Al6As5Sb (Pmm2), Zn on the Al site (site 1 of 4), 1 of 12 replaced by r2SCAN → a-axis lattice constant 4.017 Å, b lattice parameter 12.23 Å, c-axis length 5.811 Å, average distance from the dopant site to its 4 nearest neighbors 2.488 Å, relative change in volume per atom -0.425 %
Sc2GaAl3N6 (P3m1) by r2SCAN → a-axis lattice constant 3.000 Å, c-axis length 14.60 Å
ordered Hg0.75Zn0.25Se (I-42m) by PBEsol → a-axis lattice constant 6.016 Å, c-axis length 12.02 Å, crystallographic density Dx 7.505 g cm⁻³, mean nearest-neighbour (NN) spacing 2.528 Å, avg. distance from Hg to its 4 NNs 2.660 Å
ordered MoSe1.75S0.25 (R3m), N on the Se site (site 3 of 3), 1 of 14 replaced by r2SCAN+D3(BJ) → a-axis lattice constant 6.534 Å, c-axis length 19.25 Å, average distance from the dopant site to its 3 nearest neighbors 1.990 Å, relative change in volume per atom -2.033 %
Ba2GeAs2 (P21/c), Sb on the As site (site 2 of 2), 1 of 16 replaced by r2SCAN → a-axis lattice constant 8.830 Å, b lattice parameter 9.793 Å, c-axis length 7.737 Å, mean dopant–nearest-neighbour distance 2.587 Å, relative change in volume per atom 1.015 %
CuGaBr4 (I-4), Cl on the Br site, 1 of 20 replaced by HSE06 → a-axis lattice constant 6.085 Å, c-axis length 10.52 Å, average distance from the dopant site to its 2 nearest neighbors 2.290 Å, relative change in volume per atom -0.359 %
Sn2Pt2S7Te (Cm) by r2SCAN → a-axis lattice constant 12.51 Å, b lattice parameter 7.319 Å, c-axis length 7.366 Å
ScInGa2N4 (R-3m) by r2SCAN → a-axis lattice constant 3.130 Å, c-axis length 30.36 Å
MgYRh (P31m), Hf on the Y site, 1 of 9 replaced by r2SCAN → a-axis lattice constant 7.280 Å, c-axis length 3.989 Å, average distance from the dopant site to its 11 nearest neighbors 3.029 Å, relative change in volume per atom -1.307 %
InGa2AlSb4 (P-4m2), Pb substituting for In, 1 in 4 by r2SCAN → a-axis lattice constant 4.433 Å, c-axis length 12.60 Å, average distance from the dopant site to its 4 nearest neighbors 2.943 Å, relative change in volume per atom 1.400 %
In3AlP2Sb2 (Cmm2) by r2SCAN → a-axis lattice constant 8.611 Å, b lattice parameter 8.687 Å, c-axis length 6.138 Å
UCd2O5 (C2/c) by PBEsol → a-axis lattice constant 11.59 Å, b lattice parameter 5.376 Å, c-axis length 7.972 Å
IrSn (P-3m1), Pb on the Ir site, 1 of 18 replaced by r2SCAN → a-axis lattice constant 4.049 Å, c-axis length 5.597 Å, average distance from the dopant site to its 8 nearest neighbors 2.914 Å, relative change in volume per atom 2.338 %
HfRh4Zn2Ga (P4/mmm) by r2SCAN → a-axis lattice constant 4.294 Å, c-axis length 6.159 Å
Cd3SeTe2 (P2) by HSE06 → a-axis lattice constant 6.428 Å, b lattice parameter 19.26 Å, c-axis length 6.422 Å
Sc2CdSnO6 (R3), Ti on the Sc site (site 2 of 2), 1 of 8 replaced by r2SCAN → a-axis lattice constant 5.413 Å, c-axis length 14.46 Å, average distance from the dopant site to its 6 nearest neighbors 2.084 Å, relative change in volume per atom -0.563 %
L11 AuCu by r2SCAN → a-axis lattice constant 2.848 Å, c-axis length 12.68 Å, crystallographic density Dx 14.57 g cm⁻³, mean nearest-neighbour (NN) spacing 2.678 Å, minimum interatomic distance 2.678 Å; vs lab value: AuCu (tetra-auricupride, P4/mmm): density 15.03 g/cm³
Mg3Cd2HgS6 (P3m1) by r2SCAN → a-axis lattice constant 4.100 Å, c-axis length 19.90 Å
Ti2Mn2IrCoGe2 (P-4m2) by r2SCAN → a-axis lattice constant 4.150 Å, c-axis length 5.887 Å
tantalum disulphide (TaS2) (R-3m), In on the Ta site, 8.33% In substitution by r2SCAN+D3(BJ) → a-axis lattice constant 3.411 Å, c-axis length 18.09 Å, average distance from the dopant site to its 6 nearest neighbors 2.569 Å, relative change in volume per atom 2.484 %
alpha-mercury(II) sulfide, Pb on the Hg site, 1 of 12 replaced by r2SCAN+rVV10 → a-axis lattice constant 4.154 Å, c-axis length 9.668 Å, average distance from the dopant site to its 2 nearest neighbors 2.864 Å, relative change in volume per atom 0.048 %
Ga2Al5P7 (Imm2), Si on the Ga site, 1 of 4 replaced by r2SCAN → a-axis lattice constant 3.920 Å, b lattice parameter 26.97 Å, c-axis length 5.374 Å, average distance from the dopant site to its 4 nearest neighbors 2.281 Å, relative change in volume per atom -0.880 %
K4W2OCl10 (Fmmm), Br on the Cl site (3-fold site), 1 of 20 replaced by r2SCAN → a-axis lattice constant 10.02 Å, b lattice parameter 9.993 Å, c-axis length 17.82 Å, mean dopant–nearest-neighbour distance 2.553 Å, relative change in volume per atom 0.933 %
Ir7Ni (Fm-3m) by PBEsol → a-axis lattice constant 7.602 Å